DFT results

r2SCAN+rVV10 predicts that CsYGeSe₃ [P2₁/m] has a mean Bader charge (Cs) of 0.80 e, a mean Bader charge (Y) of 1.95 e, a mean Bader charge (Ge) of 0.58 e and a mean Bader charge (Se) of -1.11 e.

r²SCAN gives Ca4Al6WO16 [I-4] a mean Bader charge (Ca) of 1.64 e, a mean Bader charge (Al) of 2.57 e, a mean Bader charge (W) of 2.92 e and a mean Bader charge (O) of -1.56 e.

r²SCAN predicts that Ti₆Pd₅Zn [Cmmm] has a mean Bader charge (Ti) of 1.21 e, a mean Bader charge (Pd) of -1.32 e and a mean Bader charge (Zn) of -0.67 e.

r²SCAN gives Pd₃AuSb [C2/c] a mean Bader charge (Pd) of -0.13 e, a mean Bader charge (Au) of -0.21 e and a mean Bader charge (Sb) of 0.61 e.

r2SCAN+rVV10 gives K2Y2TeS6 [C2/m] a mean Bader charge (K) of 0.82 e, a mean Bader charge (Y) of 2.02 e, a mean Bader charge (Te) of 1.32 e and a mean Bader charge (S) of -1.17 e.

r2SCAN+rVV10 gives LaY₆Te₈ [Fm3̄m] a mean Bader charge (La) of 1.54 e, a mean Bader charge (Y) of 1.69 e and a mean Bader charge (Te) of -1.46 e.

r²SCAN predicts that Ca₅YIn₆ [Immm] has a mean Bader charge (Ca) of 1.31 e, a mean Bader charge (Y) of 1.46 e and a mean Bader charge (In) of -1.33 e.

r²SCAN gives YRhIrSi₂ [I4̄m2] a mean Bader charge (Y) of 1.78 e, a mean Bader charge (Rh) of -0.99 e, a mean Bader charge (Ir) of -1.78 e and a mean Bader charge (Si) of 0.50 e.

r²SCAN gives TlSrF5 [C2/c] a mean Bader charge (Tl) of 1.97 e, a mean Bader charge (Sr) of 1.75 e and a mean Bader charge (F) of -0.74 e.

r²SCAN predicts that Pd₁₂PtBi₃ [P4/mmm] has a mean Bader charge (Pd) of -0.15 e, a mean Bader charge (Pt) of -0.30 e and a mean Bader charge (Bi) of 0.70 e.

r²SCAN gives Zr₃VPt₁₂ [P4/mmm] a mean Bader charge (Zr) of 1.96 e, a mean Bader charge (V) of 1.41 e and a mean Bader charge (Pt) of -0.61 e.

r²SCAN predicts that Zr₁₀MnBi₅ [I422] has a mean Bader charge (Zr) of 0.88 e, a mean Bader charge (Mn) of -0.97 e and a mean Bader charge (Bi) of -1.56 e.

r2SCAN+rVV10 predicts that CsUOSe₂ [P2₁/m] has a mean Bader charge (Cs) of 0.84 e, a mean Bader charge (U) of 2.27 e, a mean Bader charge (O) of -1.05 e and a mean Bader charge (Se) of -1.03 e.

r²SCAN gives ScIr₅Al₄ [P4/mmm] a mean Bader charge (Sc) of 1.61 e, a mean Bader charge (Ir) of -2.14 e and a mean Bader charge (Al) of 2.27 e.

r²SCAN gives Bi3AsO7 [P-1] a mean Bader charge (Bi) of 1.96 e, a mean Bader charge (As) of 2.85 e and a mean Bader charge (O) of -1.25 e.

r2SCAN+rVV10 predicts that Ag₂HgIBr₃ [Cm] has a mean Bader charge (Ag) of 0.49 e, a mean Bader charge (Hg) of 0.64 e, a mean Bader charge (I) of -0.19 e and a mean Bader charge (Br) of -0.48 e.